First-principles data

BaGeS<sub>3</sub> in P2<sub>1</sub>/c, no. 14; DFT-r2SCAN; compression modulus: 28 GPa
LiGeBO<sub>4</sub> in I-4, no. 82; DFT-r2SCAN; compression modulus: 98 GPa
Bi<sub>2</sub>K<sub>4</sub>O<sub>5</sub> in P-1, no. 2; DFT-r2SCAN; compression modulus: 31 GPa
VLiAs in P4/nmm, no. 129; DFT-r2SCAN; compression modulus: 57 GPa
Cd<sub>4</sub>Te<sub>3</sub>S in R3m, no. 160; DFT-r2SCAN; compression modulus: 43 GPa
SnSr<sub>4</sub>N<sub>4</sub> in P2<sub>1</sub>/c, no. 14; DFT-r2SCAN; compression modulus: 70 GPa
TlSbO<sub>4</sub> in P2<sub>1</sub>/c, no. 14; DFT-r2SCAN; compression modulus: 152 GPa
Hf<sub>4</sub>CO in P2<sub>1</sub>/c, no. 14; r2SCAN+rVV10; compression modulus: 185 GPa